SrCa5S6 in C2/m, holes | r2SCAN+SOC | S at carrier concentration 1e+18 cm⁻³ and T = 900 K: 713 μV K⁻¹ | S at carrier concentration 1e+19 cm⁻³ and T = 900 K: 515 μV K⁻¹ | S at carrier concentration 1e+20 cm⁻³ and T = 900 K: 321 μV K⁻¹ | S at carrier concentration 1e+21 cm⁻³ and T = 900 K: 148 μV K⁻¹
CaZr(BO₃)₂ in R3̄, electrons | r2SCAN+SOC | S at carrier concentration 1e+18 cm⁻³ and T = 900 K: -801 μV K⁻¹ | S at carrier concentration 1e+19 cm⁻³ and T = 900 K: -602 μV K⁻¹ | S at carrier concentration 1e+20 cm⁻³ and T = 900 K: -404 μV K⁻¹ | S at carrier concentration 1e+21 cm⁻³ and T = 900 K: -207 μV K⁻¹
weberite-type La₃TaO₇, electrons | r2SCAN+SOC | S at carrier concentration 1e+18 cm⁻³ and T = 900 K: -756 μV K⁻¹ | S at carrier concentration 1e+19 cm⁻³ and T = 900 K: -557 μV K⁻¹ | S at carrier concentration 1e+20 cm⁻³ and T = 900 K: -358 μV K⁻¹ | S at carrier concentration 1e+21 cm⁻³ and T = 900 K: -157 μV K⁻¹
MgZr₄O₉ in C2/m, electrons | HSE06+SOC | S at carrier concentration 1e+18 cm⁻³ and T = 900 K: -697 μV K⁻¹ | S at carrier concentration 1e+19 cm⁻³ and T = 900 K: -499 μV K⁻¹ | S at carrier concentration 1e+20 cm⁻³ and T = 900 K: -300 μV K⁻¹ | S at carrier concentration 1e+21 cm⁻³ and T = 900 K: -99 μV K⁻¹